r²SCAN gives Mg_Ga at the Ga core of the Frank partial bounding an intrinsic stacking fault in gallium arsenide (space group F4̄3m, No. 216) (Burgers vector 1/3⟨111⟩, line along ⟨110⟩, fault plane (111), lowest core structure found, one defect per 16.0 Å of line) (remark: this method missed its lab check in Si; includes the potential of a charged line, which depends on the cell) a defect–dislocation binding energy at E_F = E_V + 0.09 eV, positive for attraction of 0.68 eV and a defect–dislocation binding energy at E_F = E_V + 0.85 eV, positive for attraction of 0.68 eV.
HSE gives a Si dangling bond (backed by three Si, a centre of the Pb family) with N in place of the Si near the interface of Si₂N₂O layer on Si(001) (0.9 Å into the Si from interface 1) (remark: one site in one model; this method missed its lab check) an E_t − E_v (0/-1), Si of 0.76 eV.
r²SCAN gives Mn diffusion by exchange with a vacancy in tantalum nitride (space group P6̄2m, No. 189) (on Ta's site, paired with a vacancy of Ta) a Bader atomic charge of manganese in the transition-state configuration of 1.27 e, a m_Mn at the TS of 3.85 μB, a transition-state relaxation volume of 0.2 Å3 and a shortest Mn-N interatomic distance at the saddle point of 2.05 Å.
r²SCAN predicts that Re_{Al} in Mo₃Al (space group Pm3̄n, No. 223) (remark: not checked against measurements) has a heat of solution of rhenium (references: bulk Re and bulk Al) of 1.66 eV.
a collision-limit estimate on ωB97M-V//PBE0-D3(BJ) predicts that the gas-phase reaction [GaH2(NMe2)]2 → 2 GaH2(NMe2) (remark: not checked against measurements) has a log10 of the upper limit to the high-pressure-limit rate constant (s⁻¹) at 200 °C of -1.0 and a log10 of the upper limit to the high-pressure-limit rate constant (s⁻¹) at 300 °C of 2.6.
DD-RSH-CAM gives Ir_{Hf} in t-hafnium oxide (remark: this charge state isn't settled) a d_min(Ir–O), q = 0 of 1.94 Å, an off-centre displacement of the Ir atom at charge 0 of 0.34 Å, a d_min(Ir–O), q = -1 of 2.03 Å, an off-centre displacement of the Ir atom at charge -1 of 0.38 Å, a d_min(Ir–O), q = -3 of 2.00 Å and an off-centre displacement of the Ir atom at charge -3 of 1.20 Å.
r²SCAN predicts that a Zn atom (neighbours O at 1.93, 1.94, 1.96 and 1.98 Å; nearest metal Zn at 2.81 Å) in amorphous phase of In-Ga-Zn-O with 5:1:6 cation stoichiometry (defect-free, quenched sample 7) (remark: not checked against measurements; a learned potential made the glass) has a ΔE_B(Zn 1s, initial state) with respect to the pristine-film Zn average of -0.12 eV.
HSE predicts that the V_O + 2H defect close to the orthorhombic Hf₀.₅Zr₀.₅O₂(100)/amorphous SiO₂ interface (3.0 Å into the orthorhombic Hf0.5Zr0.5O2 from interface 1) (remark: one site in one model; a metastable level; the passivant doesn't stay bonded at the defect; a nearby site is lower; a lower state of another sort isn't counted; its depth differs with its charge; this method missed its lab check) has a CTL (+4/+3) relative to the o-Hf₀.₅Zr₀.₅O₂ VBM of 3.47 eV.
LDA on rescaled PBEsol geometries gives the solute Co on the (100) surface of Cu (space group Fm-3m) (unreconstructed, with the step along [011], on the vicinal (9 -1 1) surface with terraces 11.4 Å wide, one Co per 7.6 Å of step) (remark: the same calculation in r2SCAN+rVV10 missed its lab check) a step-edge binding energy E_b (most favourable terrace site to most favourable step site, positive for attraction to the step) of 0.28 eV, a change in step formation energy per unit length when Co moves from a terrace site to a step site of -37 meV/Å, a log₁₀(θ_step/θ_terrace) for the most favorable step and terrace sites in the dilute Boltzmann limit at 25 °C of 4.7, a log₁₀(θ_step/θ_terrace) for the most favorable step and terrace sites in the dilute Boltzmann limit at 200 °C of 2.9 and a log₁₀(θ_step/θ_terrace) for the most favorable step and terrace sites in the dilute Boltzmann limit at 400 °C of 2.1.
LAK on r2SCAN geometries gives an O atom (bonded to 3 Zn; 3.08 Å from the defect) at an O vacancy (charge +2; the missing O was bonded to 1 Ga and 3 Zn; nearest metals Zn at 2.5 Å, Zn at 2.7 Å, Zn at 2.8 Å, Zn at 2.9 Å and Ga at 3.0 Å) in gallium zinc oxide (amorphous, 1 Ga per 2 Zn) (remark: such values missed their lab check; a learned potential made the glass; includes a lasting rearrangement of the glass) a ¹⁷O quadrupole coupling constant (C_Q) of 3.78 MHz.
ωB97X-D3(BJ) gives the gas-phase formation of In(SiCl₃)F₂ and HF from InF₃ and SiHCl₃ by silylation a ΔS‡ (298 K, 1 bar, singlet path, vs. separated reactants) of -154.4 J/(mol K) and a ZPE contribution to ΔH‡ relative to the separated reactants on the singlet surface of -4.6 kJ/mol.
r²SCAN predicts that monoclinic (P21/c) ZrO2 with Sc on 3.12% of the cation sites and H on 1.56% of the anion sites (stress-free, one quasi-random Zr31ScO63H cell) (remark: not checked against measurements) has a relative energy with respect to the ferroelectric Pca2_1 phase of -52.4 meV per formula unit.